Crystal & Space group & Case & Functional & Remark & Result \\
\hline
Ni$_3$IrY$_2$As$_4$ & No. 115 & - & HISS & - & N(E) within ~0.4 eV of E$_F$ 0.307 states/eV per atom \\
YF$_3$ & No. 165 & (0001)-oriented surface, 10.4 Å slab & r2SCAN+SOC & - & surface energy σ 0.63 J/m2 \\
Pd$_4$Sr$_3$BaTe$_4$ & No. 5 & - & optB88-vdW & doubtful: the gap is so narrow that the bands may be inverted & conduction-band effective mass 0.48 mₑ \\
monoclinic Sr$_2$SiO$_4$ & - & Rh$_{\mathrm{Sr}}$ (17-fold site), 1 of 8 replaced & PBEsol & - & ΔE$_{sub}$ 8.49 eV \\
RbKCa₂Sb₂ (rubidium potassium calcium antimonide) & P4mm & - & r²SCAN & - & lattice parameter along the a axis 5.369 Å; c lattice constant 8.391 Å \\
Al$_4$RhY$_2$Ge$_2$ & No. 139 & - & mTASK & - & N(E) within ~0.2 eV of E$_F$ 0.206 states/eV per atom \\
Zn$_6$Au$_3$PdNi$_2$ & No. 107 & - & PBEsol & - & N(E) within ~0.4 eV of E$_F$ 0.366 states/eV per atom; frequency of the highest optical mode at Γ in the computed cell 235.1 cm-1; excess enthalpy over a mechanical mixture of P4/mmm NiAu$_2$Zn$_3$ and P4/mmm NiPd$_2$Zn$_3$ 0.501 meV atom⁻¹ \\
RuMnCrSb & No. 216 & (110)-oriented surface, 4.3 Å slab & PBEsol & doubtful: the cells may be in different spin or electronic states, so their differences needn't come from the stated change & surface energy σ 1.90 J/m2 \\
AuAg$_2$NTe$_4$ & No. 113 & - & LDA & - & volume per atom 25.2 Å³ per atom \\
Np & P4/nmm & (100) surface, 9.1 Å film & PBEsol & - & surface energy σ 2.18 J/m2 \\
Cu$_2$Co$_6$Nb$_3$Ta & No. 8 & O$_{\mathrm{i}}$[0], supercell of 36 atoms & r²SCAN & - & N(E) within ~0.4 eV of E$_F$ 1.059 states/eV per atom \\
AlSc$_3$As$_4$S$_{16}$ & No. 82 & - & PET-OMat-S (machine-learned potential) & - & heat of formation -0.57 eV/atom \\
ZrPtGe & P63mc & Al substituting for Ge, 1 in 12 & HSE06 & - & ΔE$_{sub}$ -0.35 eV \\
Al$_2$Ni$_2$PtRu & No. 99 & (110)-oriented surface, 3.9 Å slab & r²SCAN & - & N(E) within ~0.2 eV of E$_F$ 0.789 states/eV per atom \\
ZnHf$_3$P & No. 63 & - & BLYP & - & N(E) within ~0.4 eV of E$_F$ 0.679 states/eV per atom \\
V3SiC & Cmcm & - & r²SCAN & - & lattice parameter along the a axis 3.046 Å; b-axis lattice constant 9.692 Å; c lattice constant 7.759 Å; density ρ 5.594 g/cm3; mean nearest-neighbor separation 2.105 Å; shortest interatomic distance d$_{min}$ 1.993 Å \\